DFT results

compound	system	method	remark	initial-state O 1s binding energy relative to the average for oxygen in the defect-free film [eV]	initial-state ΔBE(O 1s) vs. the same atom without the defect [eV]
a-InGaZnO4 (low density, 5.24 g/cc)	O atom (bonded to 3 In; 3.44 Å from the defect) at interstitial H (charge -1; as a hydroxyl; nearest metals Ga at 2.5 Å, In at 2.6 Å, In at 2.8 Å, In at 2.8 Å and In at 3.1 Å)	r2SCAN meta-GGA	not checked against measurements; a learned potential made the glass; metals trap two of the electrons, and in HSE06 such forms are almost never as stable as charge +1; without the cell's charged background, about 0.2 eV higher per unit of positive charge; with the core hole its sign may differ	0.08	-0.15